DFT results

| compound | space group | case | method | remark | result |
|---|---|---|---|---|---|
| La₄Ag₃Sn intermetallic | #139 | - | HSE06 | - | computed energy band gap 0.00 eV |
| Cu₃Al₅ intermetallic | #12 | - | r²SCAN | - | shortest interatomic contact 2.565 Å |
| Ti₂Ta₂Nb₂C₃ (titanium tantalum niobium carbide) | #12 | (001) facet, 7.2 Å thick | PBEsol | - | DOS within ~0.2 eV of EF 0.835 states/eV per atom |
| CrNi14Cu | P4/mmm | neutral Cr-on-Ni antisite (site 1 of 5), 32-atom cell | PBEsol | doubtful | DOS within ~0.4 eV of EF 1.504 states/eV per atom; spin polarisation in the vicinity of the Fermi level -19.74 %; M_tot per cell 7.945 μ_B; highest spin moment of any atom 0.758 μ_B |